According to DFT (r2SCAN), C replacing N in B1 ZrN (remark: not checked against measurements) has a triply degenerate eigenvalue of the elastic dipole tensor (> 0 for dilatation of the crystal) of 3.4 eV.